Simulation summary

tetragonal PbCdS₂ [P4/mmm] / PBE / ΔHf -0.16 eV per atom
orthorhombic ZnCdTe₂ [Pmm2], +1.5% isotropic strain within the (001) plane / PET-MAD-S 1.6 (machine-learned potential) / volume per atom 32.1 A^3/atom
monoclinic WTi₅C₃ [Cm], applied [010]–[100] shear of +3.38% / PW91 / N(E) within ~0.2 eV of EF 0.637 states/eV per atom
cubic Tl₂TeI₆ [Fm3̄m] / LDA / electron band mass 0.19 m_0
orthorhombic GaCo₂Tb₆ [Immm] / PBE / ΔHf -0.28 eV per atom
wurtzite CuCl [P63mc], -1% biaxial strain in the (0001) plane / PBE / lowest zone-center optical phonon frequency (negative if imaginary) 35.90 cm-1
rhombohedral Ga₄P₃As [R3m] / PBEsol / volume per atom 20.7 A^3/atom
TiZrCrN3 [I4mm] / PBE / magnetic moment 0.38 Bohr magnetons per atom